compound; symmetry; case; method; remark; result
A15 V3Al; -; -; WC; doubtful: the cell's symmetry or starting geometry may have kept it from a lower structure; density of states N(E) averaged over approximately E_F ± 0.2 eV 1.976 states/eV per atom
Fe3Pt2Pd3; P-4m2; +1.5% biaxial strain in the (001) plane; r2SCAN meta-GGA; -; "density of states N(E) averaged over approximately E_F ± 0.2 eV 0.663 states/eV per atom; spin polarization near the Fermi level -52.40 %; maximum local spin moment 3.283 μ_B"
Tl3GaAlSb5; Imm2; on the lattice of In3GaAlSb5; DFT (PBEsol); -; density of states N(E) averaged over approximately E_F ± 0.2 eV 0.057 states/eV per atom
La3ZnO; #221; -; HSE06 hybrid DFT; -; density of states N(E) averaged over approximately E_F ± 0.2 eV 0.470 states/eV per atom